DFT results

Calculations on tetragonal CoPt$_{2}$ (space group I4$_{1}$/amd) with DFT-PBEsol yield a near-Fermi-level density of states (DOS, window half-width ≈ 0.4 eV) of 1.145 states/eV per atom, a spin polarization ratio near the Fermi energy of -43.19 % and a highest spin moment of any atom of 1.936 Bohr magnetons. Calculations on a (001) film of Sr5Sn2 (about 8 Å thick) with DFT-r2SCAN yield a calculated VBM–CBM gap of 0.17 eV. With DFT-PBEsol, we obtain for neutral antisite phosphorus on the mercury sublattice ($\mathrm{P_{Hg}}$) in monoclinic AgHgPS$_{4}$ (space group Pc) (periodic cell with 28 atoms) an average outward movement of the atoms coordinating the defect site of -0.024 angstrom and a greatest distance moved by any host atom of 0.376 angstrom. Calculations on Cu4Al3GaSe2Te6 (space group P1) with DFT-r2SCAN yield an average distance from Al to its 4 nearest neighbors of 2.589 angstrom.